1. rhombohedral Ca2NH [R-3m, no. 166]: HISS theoretical smallest direct gap 3.412 eV
2. tetragonal GeTe2(110) surface [I-42d, no. 122], 16.4 Å thin film: HSE theoretical smallest direct gap 0.810 eV
3. tetragonal NaFrH2(100) surface [P4/nmm, no. 129], 13.5 Å thin film: HSE theoretical smallest direct gap 3.344 eV
4. Ba2SbSnP [P21/m], (100) surface, 7.4 Å film: N12-SX theoretical smallest direct gap 0.949 eV